Simulation summary

bcc antimony by r2SCAN+D4 => density of states within about 0.4 eV of the Fermi energy 0.586 states/eV per atom, relative energy vs. the Pm$\bar{3}$m polymorph 255.8 meV/atom
La3FeAl2O9 in P4/mmm, +2% biaxial strain in the (110) plane, other dimensions held by DFT (PBEsol) => density of states within about 0.4 eV of the Fermi energy 0.191 states/eV per atom, spin polarization near the Fermi level -56.22 %, E$_{strain}$ 12.27 meV/atom, average in-plane normal stress (+ tensile, − compressive) 9.099 GPa
monoclinic Cr$_3$Nb$_2$Zr$_3$N$_8$ in Pm, monoclinic by r2SCAN meta-GGA => density of states within about 0.4 eV of the Fermi energy 0.258 states/eV per atom, spin polarization near the Fermi level -18.63 %, maximum site-projected spin moment 2.241 Bohr magnetons
AlNb2Mo3Co7 in R3m by DFT (PBEsol) => density of states within about 0.4 eV of the Fermi energy 1.182 states/eV per atom, spin polarization near the Fermi level -2.71 %, maximum site-projected spin moment 0.606 Bohr magnetons
orthorhombic Al$_8$CuRh$_2$Co in Cmmm, orthorhombic, -3% (100) biaxial strain by DFT (PBE) => density of states within about 0.4 eV of the Fermi energy 0.442 states/eV per atom, average in-plane normal stress (+ tensile, − compressive) -7.229 GPa
trigonal Ge$_2$Si$_5$C$_5$ in P3m1, trigonal, at 1 GPa by optB86b-vdW => density of states within about 0.4 eV of the Fermi energy 0.209 states/eV per atom
trigonal SnVZr$_2$Se$_8$ in P$\bar{3}$m1, trigonal by r2SCAN meta-GGA => density of states within about 0.4 eV of the Fermi energy 0.261 states/eV per atom, spin polarization near the Fermi level 60.38 %, maximum site-projected spin moment 1.484 Bohr magnetons
312 MAX phase Ti$_3$C$_2$Sn by DFT (PBEsol) => density of states within about 0.4 eV of the Fermi energy 0.332 states/eV per atom